DFT results

crystal, theory, calculated band gap [eV], measured
cubic argentous oxide, GW (G0W0 from PBE), 1.02, "band gap = 1.4 eV (direct, approximate)"